Simulation summary

Within HSE06+D3(BJ), V_O near the amorphous-Al2O3/SnO(001) interface (z = 0.8 Å into a-Al2O3 (z = 0 at interface 2), bonding neighbors: 2 Al) (remark: one site in one model; one charge is only metastable; this method missed its lab check) is found to have a Fermi level position above the SnO VBM where the stable charge state changes between +1 and 0 of -0.38 eV, an EC − Et (+1/0, SnO) of 0.62 eV, a (+1/0) charge transition level above the a-Al2O3 VBM of 2.99 eV and an EC − Et (+1/0, a-Al2O3) of 2.45 eV.